Simulation summary

Q: What does r2SCAN+rVV10 give for GaEt3 adsorbed on bare Ir(111) (coverage 0.98 per nm², reacted: split into GaC2H5 (on Ir) and 2 × C2H5 (on Ir), 2 Ga-C bonds opened) (remark: this method missed its lab check)?
A: The reactive adsorption energy from the gas (negative if exothermic) is -3.81 eV.

Q: What does optB88-vdW//r2SCAN+rVV10 give for the reaction O-[C3H9Si]* + AlEt3 → O-AlEt2* + [C3H9Si]Et (AlEt3 = triethylaluminium) at a full inhibitor layer of (dimethylamino)trimethylsilane (bound by SiMe3(NMe2) + H* → SiC3H9* + C2H7N; 2.8 per nm²), less one molecule per cell, on amorphous SiO2 with 4.1 OH per nm² (1.45 nm² cell) (remark: not checked against measurements; one patch of a glass that a learned potential made; the slab has a lower form)?
A: The transition-state energy (relative to the separated reactants) is 1.22 eV, the activation barrier (from the adsorbed state) is 2.42 eV, the reaction energy (from the separated reactants to the adsorbed products) is -1.40 eV and the reaction energy (from the separated reactants to the separated products) is -0.97 eV.

Task: estimate the r2SCAN-D4//ωB97X-D3(BJ) result for the RuH(PF3)2⁻ + H dissociation channel of electron attachment to an isolated RuH2(PF3)2 molecule (remark: not checked against measurements).
Answer: thermochemical threshold energy at 0 K 0.69 eV

Task: estimate the HSE06 hybrid DFT result for a single Cl-for-O substitution in amorphous-phase In2O3 (oxygen position formerly bound to four indium atoms at 2.09, 2.14, 2.21 and 2.27 Å, Fermi level at the bottom of the conduction band, relative to half a molecule each of Cl2 and O2) (remark: a learned potential made the glass; not checked against measurements; one site in one model; a lower form of another sort isn't counted).
Answer: formation energy (charge +1) 1.70 eV

Q: What does r2SCAN-D4//rev-vdW-DF2 give for solid Pd(C8H8NO)2 (C8H8NO has SMILES CC([O-])=Cc1ccccn1) (molecular solid crystallizing in P21/c, primitive cell containing 2 formula units) (remark: the same calculation in rev-vdW-DF2 missed its lab check on differences between like compounds)?
A: The static sublimation energy (no vibrations) is 146.8 kJ/mol, the sublimation enthalpy at 298 K is 143.1 kJ/mol and the D4 dispersion part of the static sublimation energy is 95.0 kJ/mol.

Task: estimate the scalar-relativistic r2SCAN result for a free pair of neutral beryllium and calcium atoms (lowest-energy state found, μ > 0 for Ca(δ+) polarity).
Answer: dipole moment (1.3 Å apart) 4.99 D, dipole moment (1.4 Å apart) 4.58 D, dipole moment (1.5 Å apart) 4.27 D, dipole moment (1.6 Å apart) 4.20 D, dipole moment (1.8 Å apart) 4.69 D and dipole moment (2 Å apart) 5.37 D

Q: What does HSE06 hybrid DFT give for polar o-HfO2 co-doped on the cation sublattice with Lu (6.25%) and Nb (6.25%) (no applied stress, random alloy modelled by one Hf28Lu2Nb2O64 SQS, single-domain, axis convention: 1 the longest axis, 3 parallel to P on the fluorite-referenced branch) (remark: not checked against measurements)?
A: The elastic constant C44 is 96 GPa, the elastic constant C55 is 87 GPa and the elastic constant C66 is 130 GPa.

Task: estimate the r2SCAN-D4//ωB97X-D3(BJ) result for gaseous WF4 (name: tungsten tetrafluoride).
Answer: electronic energy of the triplet relative to the singlet 0.52 eV